compound  system  method  remark  result
regular Si–O bond near the m-HfO2(001)/a-SiO2 interface  0.6 Å into the amorphous SiO2 from interface 1, total charge 0, reaction: Si-O + HF → Si-F + H-O  HSE06 hybrid DFT  one path at one site in one model; the bonds that change differ from those named; an end point may not be fully relaxed; not checked against measurements  energy of the initial state relative to the neutral site alone and HF in the gas -0.28 eV; energy of the transition state relative to the neutral site alone and HF in the gas 1.51 eV; energy of the final state relative to the neutral site alone and HF in the gas 0.44 eV
regular Si-Ge bond near the interface of SiO2 on Ge(001)  0.2 Å into the amorphous SiO2 from interface 2, total charge 0, reaction: Si-Ge + HF → Si-F + H-Ge  r2SCAN meta-GGA  one path at one site in one model; an end point may not be fully relaxed; the path dips below its start; not checked against measurements  energy of the initial state relative to the neutral site alone and HF in the gas -0.23 eV